SevenNet-0 (machine-learned potential) run on SnHgCu₂Se₂Te₂ (Fmm2, No. 42), -1% uniaxial strain along [010] (remark: without LO-TO splitting) finished: highest zone-center phonon = 179 cm⁻¹
DFT (PBEsol) run on InCuGeTe₃Se (P1, No. 1) finished: formation energy = -0.17 eV per atom
r2SCAN0 run on ordered Mg₀.₅Zn₀.₅Se₀.₂₅Te₀.₇₅ (P4̄m2, No. 115), +2.25% shear strain between [100] and [001] finished: computed band gap = 3.52 eV
r2SCAN meta-GGA run on Pd₃Sc₂Ca (P4/mmm, No. 123) finished: density = 6.487 g/cm³, mean distance to the nearest neighbour = 2.846 Å, lattice constant a = 3.332 Å, lattice constant c = 10.36 Å, mean distance from the Pd site to its first shell of neighbours = 3.067 Å
HSE06+D3 run on LaFClI (R3m, No. 160), +1.5% biaxial strain in the (0001) plane, other dimensions held finished: lowest optical phonon at the zone centre (negative if imaginary) = 76.14 cm⁻¹
PET-OMat-S (machine-learned potential) run on ordered CuGaSe₀.₅Te₁.₅ (C2, No. 5), -3.6% biaxial strain in the (001) plane (remark: without LO-TO splitting) finished: highest zone-center phonon = 225 cm⁻¹
SCAN run on InAg₂LaO₄ (P3̄m1, No. 164) (remark: doubtful: it includes the strain energy of another functional's geometry) finished: formation energy = -1.76 eV per atom
HSE06 hybrid DFT run on Ga₅IrTi (P4/mmm, No. 123) finished: computed band gap = 0.00 eV